Task: estimate the ωB97M-V//ωB97X-D3(BJ) result for the gas-phase dissociation WHF4⁻ → WF4 + H⁻ (remark: not checked against measurements).
Answer: dissociation energy (T = 0 K) 3.89 eV

Task: estimate the ωB97M-V//ωB97X-D3(BJ) result for the gas-phase dissociation ZnClI⁺ → ZnI⁺ + Cl (remark: not checked against measurements).
Answer: dissociation energy (T = 0 K) 2.70 eV

Q: What does ωB97M-V//ωB97X-D3(BJ) give for the gas-phase dissociation MoEtCl4⁻ → MoEtCl3 + Cl⁻ (remark: not checked against measurements)?
A: The dissociation energy (T = 0 K) is 2.26 eV.

Task: estimate the ωB97M-V//ωB97X-D3(BJ) result for the gas-phase dissociation Se(OH)(OMe)⁺ → Se(OMe) + OH⁺ (remark: not checked against measurements).
Answer: dissociation energy (T = 0 K) 7.37 eV